Computed values

Calculations on an O atom (bonded to 3 In; to 3 In and 1 Zn without the defect; 3.80 Å from the defect) at an O vacancy holding one H (charge -1; as H on metal; the missing O was bonded to 1 In and 2 Zn; nearest metals Zn at 1.2 Å, In at 1.9 Å, Zn at 2.1 Å, Ga at 3.1 Å and Zn at 3.7 Å) in amorphous InGaZnO4 of low density (5.53 g/cm³) with r2SCAN (remark: such values missed their lab check; a learned potential made the glass; metals trap two of the electrons, and in HSE06 such forms are almost never as stable as charge +1; includes a lasting rearrangement of the glass) yield a ¹⁷O quadrupolar coupling constant C_Q of 5.38 MHz and an EFG asymmetry parameter η of 0.59.

Calculations on Zr on La's site next to interstitial O in hexagonal La2O3 (P-3m1) (charge -1, C3 but nearly C3v symmetry, local vibrational mode: the highest of 2, an asymmetric Zr-O-O stretch) with r2SCAN yield a fraction of the mode's kinetic energy localized on the defect's O atom of 0.67, a normalised kinetic energy distribution (KED) weight in the mode for a neighbouring O atom 2.43 Å away from the defect's O of 0.12, a kinetic energy distribution (KED) fraction for one zirconium atom 1.93 Å from the defect's oxygen of 0.04, a normalised kinetic energy distribution (KED) weight in the mode for a neighbouring O atom 3.00 Å away from the defect's O of 0.04, a normalised kinetic energy distribution (KED) weight in the mode for a neighbouring O atom 3.01 Å away from the defect's O of 0.04 and a kinetic energy distribution (KED) fraction for one oxygen atom in the vicinity of the defect of 0.04.

Calculations on the reaction H2 → H* + H* (dissociative adsorption) on bare Cu(111) (0.88 nm² cell) with transition-state theory on r2SCAN+rVV10 (remark: this method missed its lab check on barriers) yield a log10(rate/s⁻¹) per free site from the gas at 1 Torr, 100 °C of 0.4, a log10(rate/s⁻¹) per free site from the gas at 1 Torr, 200 °C of 1.2, a log10(rate/s⁻¹) per free site from the gas at 1 Torr, 300 °C of 1.8 and a log10(rate/s⁻¹) per free site from the gas at 1 Torr, 400 °C of 2.2.

Calculations on a Zn atom (bonded to 4 O at 1.89 to 2.31 Å) in In-Zn-O in the amorphous phase (In:Zn at. ratio 1:5) (melt-quench model no. 2, without defects) with r2SCAN with semicore states (remark: such values missed their lab check; a learned potential made the glass; the sign means little, as η is near 1) yield a ⁶⁷Zn quadrupole coupling C_Q (eQV_zz/h) of 37.6 MHz.